{"formula": "a-InGaZnO4 (cooling rate 3 K/ps)", "case": "O atom (bonded to 1 In, 2 Ga and 1 Zn; 2.83 Å from the defect) at an O vacancy (charge +2; the missing O was bonded to 1 In, 1 Ga and 2 Zn; nearest metals Zn at 2.2 Å, In at 2.5 Å, Ga at 2.7 Å, Zn at 3.0 Å and In at 3.5 Å)", "xc": "r2SCAN", "remark": "such values missed their lab check; a learned potential made the glass; includes a lasting rearrangement of the glass", "C_Q(¹⁷O) [MHz]": 3.05, "electric field gradient asymmetry parameter": 0.59}